| Compound | Symmetry | Method | Heat of formation [eV/atom] |
|---|---|---|---|
| NaMnCrBr<sub>6</sub> | F-43m, cubic | r²SCAN+U | -1.06 |
| Na<sub>3</sub>Ni<sub>11</sub>Co<sub>3</sub>O<sub>28</sub> | P1, triclinic | r²SCAN+rVV10 | -1.15 |
| Pd<sub>2</sub>O<sub>3</sub> | R-3c, rhombohedral | DFT (PBE) | -0.28 |
| Li6AlP3 | Imm2 | LAK | -0.79 |